First-principles data

BGO (bismuth germanate) | r²SCANh | low-frequency dielectric constant 14.7 [experiment: static permittivity 16 (cubic, single crystal, clamped)]